With PBEsol, we obtain for Pb2SSe (I41/amd) a lowest optical phonon at the zone centre (negative if imaginary) of 26.08 cm⁻¹. Calculations on CGe2Pb3 (I-4m2) with HSE12s yield a lowest optical phonon at the zone centre (negative if imaginary) of 31.87 cm⁻¹. Calculations on CaSbSr (I4/mmm) with vdW-DF-C09 yield a lowest optical phonon at the zone centre (negative if imaginary) of 63.96 cm⁻¹. With PBEsol, we obtain for AgScSiSe4 (I-4) a lowest optical phonon at the zone centre (negative if imaginary) of 41.18 cm⁻¹, a mean electronic relative permittivity of 8.227 and a long-wavelength refractive index (mean over directions) of 2.868. Calculations on ordered Si0.5Ge0.5 (P3m1) with LDA yield a lowest optical phonon at the zone centre (negative if imaginary) of 57.17 cm⁻¹. With PET-MAD-S 1.6 (machine-learned potential), we obtain for CaCo2Si2 (I4/mmm) (+2.4% biaxial strain parallel to (001), zero out-of-plane strain) a lowest optical phonon at the zone centre (negative if imaginary) of 193.3 cm⁻¹. With PBEsol+D3(BJ), we obtain for Al2Ca2Se5 (P-3m1) ((0001) plane strained biaxially by +1.5%) a lowest optical phonon at the zone centre (negative if imaginary) of 36.62 cm⁻¹. Calculations on Rb2S2Te (Cmc21) ((001) plane strained biaxially by +2%) with r2SCAN yield a lowest optical phonon at the zone centre (negative if imaginary) of 38.97 cm⁻¹, a mean electronic relative permittivity of 4.534 and a long-wavelength refractive index (mean over directions) of 2.129. Calculations on CoIrV (P63/mmc) (+1.5% biaxial strain parallel to (0001), zero out-of-plane strain) with r2SCAN yield a lowest optical phonon at the zone centre (negative if imaginary) of 107.2 cm⁻¹. With PBEsol, we obtain for Sr4Sb2O (I4mm) a lowest optical phonon at the zone centre (negative if imaginary) of 67.72 cm⁻¹. Calculations on ordered Ba0.75Sr0.25C2 (C2) ([100]–[010] shear strain: +5.4%) with r2SCAN yield a lowest optical phonon at the zone centre (negative if imaginary) of 42.33 cm⁻¹. Calculations on anti-CdI2-type OTi2 (P-3m1) ([11-20]–[1-100] shear strain: +4.5%) with HSE06 yield a lowest optical phonon at the zone centre (negative if imaginary) of 174.0 cm⁻¹. Calculations on AsBaF (Cmcm) ((001) plane strained biaxially by -1%) with HSE06 yield a lowest optical phonon at the zone centre (negative if imaginary) of 74.48 cm⁻¹. With PBEsol, we obtain for HgMg3S2Te2 (R3m) a lowest optical phonon at the zone centre (negative if imaginary) of 21.02 cm⁻¹. Calculations on L21 Co2MnSi (+4.5% biaxial strain parallel to (110), zero out-of-plane strain) with MACE-MPA-0 (machine-learned potential) yield a lowest optical phonon at the zone centre (negative if imaginary) of 168.8 cm⁻¹. With HSE06, we obtain for Al3CuNi2 (Cmmm) (under 10 GPa pressure) a lowest optical phonon at the zone centre (negative if imaginary) of 88.83 cm⁻¹. With PBEsol, we obtain for CoNi2Ag (R-3m) a lowest optical phonon at the zone centre (negative if imaginary) of 71.86 cm⁻¹. With r2SCAN, we obtain for InLiTe2 (P-3m1) (-0.75% [11-20] uniaxial strain) a lowest optical phonon at the zone centre (negative if imaginary) of 82.13 cm⁻¹. Calculations on O3Ru2 (Immm) with SevenNet-l3i5 (machine-learned potential) yield a lowest optical phonon at the zone centre (negative if imaginary) of 122.0 cm⁻¹. Calculations on CoGa4Ge4Ni3 (I-42m) (-3.6% [110] uniaxial strain) with r2SCAN yield a lowest optical phonon at the zone centre (negative if imaginary) of 90.00 cm⁻¹. With MACE-MPA-0 (machine-learned potential), we obtain for NiSiZn2 (P63/mmc) a lowest optical phonon at the zone centre (negative if imaginary) of 83.42 cm⁻¹. With PBEsol, we obtain for TiSi3C4 (P-4m2) a lowest optical phonon at the zone centre (negative if imaginary) of 175.2 cm⁻¹. With HSE06+D3(BJ), we obtain for FScSe (C2/m) a lowest optical phonon at the zone centre (negative if imaginary) of 89.71 cm⁻¹. Calculations on Sr2MnO3 (Immm) (+0.5% uniaxial strain along [010]) with rigid-ion Morse (force field) (remark: doubtful: it relaxed to a cell whose proportions differ from the given one's by over 8%) yield a lowest optical phonon at the zone centre (negative if imaginary) of -39.10 cm⁻¹.